Simulation summary

| Crystal | Space group | Functional | Result |
|---|---|---|---|
| Sn3Mg4 | No. 71 | r²SCAN | reflection dip wavelength λ_dip 630 nm; reflectance at the dip 67 % |
| Ga3VTi5 | No. 193 | r2SCAN with spin–orbit coupling | orbital moment per V atom (M ∥ c) -0.023 Bohr magnetons; m_orb(V) for M ∥ [1 −1 0] -0.019 Bohr magnetons |
| AlIr2TiY | No. 119 | r²SCAN | electronic density of states at the Fermi level N(E_F) 0.72 per eV per atom |
| IrLa8Ge2 | No. 12 | r²SCAN | La 5d partial density of states at the Fermi level per eV per La atom 0.80; La 4f partial density of states at the Fermi level per eV per La atom 0.078; Ir 5d partial density of states at the Fermi level per eV per Ir atom 0.13; Ge 4s partial density of states at the Fermi level per eV per Ge atom 0.019; Ge 4p partial density of states at the Fermi level per eV per Ge atom 0.23 |